First-principles data

BF3 adsorbate on 4H-SiC(0001) with a complete Si–H termination layer (associative (non-dissociative) adsorption at 1.02 nm⁻²) was studied in RPBE-D3//r²SCAN+rVV10 (remark: not checked against measurements), where its electronic adsorption energy ΔE_ads, exothermic negative equals -0.14 eV. Within HSE06 (partly with r²SCAN force constants) + T-matrix and Boltzmann transport, the point defect O_P in zinc-blende GaP (defects of charge -1, ignoring scattering from mobile carriers) (remark: the same calculation in r2SCAN missed its lab check on dopants that give free carriers; the defect's scattering is probably a little low; from a small supercell, whose images affect the defect strongly) is found to have a concentration of defects at which the phonon thermal conductivity at room temperature falls by 10% of 1.8e+18 cm^-3 and a concentration of defects at which the phonon thermal conductivity at room temperature falls by 50% of 3.3e+19 cm^-3.